SrRhO2 [Cmcm] by r2SCAN → site-resolved magnetic moment (Rh) 0.19 Bohr magnetons, site-resolved magnetic moment (O) 0.06 Bohr magnetons
EuAgMo2O8 [I-4] by r2SCAN → site-resolved magnetic moment (Ag) -0.07 Bohr magnetons, site-resolved magnetic moment (Eu) 6.07 Bohr magnetons
Na2Ca3PaS6 [C2/m] by r2SCAN → site-resolved magnetic moment (Pa) 0.94 Bohr magnetons
Tl3Mn2NpSe6 [C2/m] by r2SCAN+rVV10 → site-resolved magnetic moment (Mn) 4.22 Bohr magnetons, site-resolved magnetic moment (Np) 3.15 Bohr magnetons
Na3LiU3S8 [R-3m] by r2SCAN → site-resolved magnetic moment (U) 1.91 Bohr magnetons
Ti4Fe [I4/m] by r2SCAN → site-resolved magnetic moment (Ti) 0.29 Bohr magnetons, site-resolved magnetic moment (Fe) -1.13 Bohr magnetons
Ni3CrS4 [P-43m] by r2SCAN → site-resolved magnetic moment (Ni) 0.54 Bohr magnetons, site-resolved magnetic moment (Cr) -0.33 Bohr magnetons, site-resolved magnetic moment (S) 0.08 Bohr magnetons
Am4Se7S [P1] by r2SCAN → site-resolved magnetic moment (S) -0.17 Bohr magnetons
Ca6Al2N [I4/mmm] by r2SCAN → site-resolved magnetic moment (Al) 0.16 Bohr magnetons
NiScS2 [P3m1] by r2SCAN → site-resolved magnetic moment (Ni) 0.66 Bohr magnetons
Nb2F5 [Im-3m] by r2SCAN → site-resolved magnetic moment (Nb) 0.06 Bohr magnetons
Li3CrV4O8 [C2/m] by r2SCAN+U → site-resolved magnetic moment (Cr) 2.42 Bohr magnetons